DFT results

## α-cristobalite SiO2(101) with 4.9 single silanols per nm², band of the O-H stretch of weakly hydrogen-bonded OH bonded to Si (the lower in wavenumber of 2 such; 4 modes per cell), 1.6 nm² cell
rev-vdW-DF2 results
d_avg of the bonds involved in the stretching mode: 0.981 angstrom

## otherwise H-covered Si(001)-2×1, band of the antisymmetric Ge-H stretch of GeH3 bonded to Ge (2 modes per cell) at the reacting site after the step Ge2H6(g) → Ge2H5* + H* (at the two atoms of one dimer (bare Ge and bare Ge)), 2.4 nm² cell
r²SCAN+rVV10 results
remark: the product may have lower forms
d_avg of the bonds involved in the stretching mode: 1.528 angstrom
Cartesian spring constant between the bonded atoms along the internuclear axis: 15.8 eV/Å²

## 2×1-reconstructed (100) face of germanium with one hydrogen atom chemisorbed on every dimer atom, band of the C-H stretch of CH3 bonded to N (the lower in wavenumber of 2 such; one mode per cell) at the reacting site after the step Ge-H* + Hf(NEtMe)4 → Ge-NEtMe* + HfH(NEtMe)3, simulation cell of 1.3 nm²
rev-vdW-DF2 results
remark: the product may have lower forms
d_avg of the bonds involved in the stretching mode: 1.112 angstrom

## amorphous Al2O3 with 7.2 OH per nm², band of the O-H stretch of hydrogen-bonded OH bonded to three Al (one mode per cell) at the reacting site before the step O-H* + HfCl4 → O-HfCl3* + HCl, 1.1 nm² cell
DFT (PBEsol) results
remark: one small patch, and a learned potential made the glass; other bonds also changed, which the equation doesn't show
d_avg of the bonds involved in the stretching mode: 1.112 angstrom

## clean (0001) surface of ruthenium, band of the symmetric W-C stretch of C bonded to O and W (one mode per cell) at the reacting site after the step W(CO)6 → W(CO)5* + CO*, simulation cell of 1.0 nm²
rev-vdW-DF2 results
remark: the product may have lower forms
d_avg of the bonds involved in the stretching mode: 2.037 angstrom

## OH-terminated monoclinic ZrO2(-111) (4.5 bridging OH nm⁻²), band of the Hf-Cl stretch of Cl bonded to Hf (mixed with the Hf-O stretch of O bonded to Hf and three Zr; one mode per cell) at the reacting site after the step O-H* + O-HfCl3* → (O)2HfCl2* + HCl (earlier: HfCl4 binds at O-H and loses Cl as HCl), simulation cell of 1.3 nm²
r²SCAN+rVV10 results
remark: the product may have lower forms
d_avg of the bonds involved in the stretching mode: 2.363 angstrom
Cartesian spring constant between the bonded atoms along the internuclear axis: 12.1 eV/Å²

## amorphous InGaZnO4 with 6.9 OH per nm², band of the Zn-O stretch of O bonded to Ga, In and Zn (mixed with the In-O stretch of O bonded to Ga, In and Zn; skeletal bend at Ga bonded to five O; one mode per cell) at the reacting site after the step O-H* + ZnEt2 → O-ZnEt* + C2H6, 1.2 nm² cell
DFT (PBEsol) results
remark: one small patch, and a learned potential made the glass; the product may have lower forms
d_avg of the bonds involved in the stretching mode: 1.869 angstrom

## (0001)-oriented hexagonal La2O3 with a hydroxylated surface (OH coverage: 10.0 nm⁻²), band of the antisymmetric La-O stretch of O bonded to three La and Mo (mixed with the bend of OH bonded to three La; skeletal bend at Mo bonded to Cl and four O; one mode per cell) at the reacting site after the step O-H* + MoO2Cl2 → O-MoO2Cl* + HCl, simulation cell of 1.2 nm²
rev-vdW-DF2 results
remark: one of several forms of this termination; the product may have lower forms
d_avg of the bonds involved in the stretching mode: 2.574 angstrom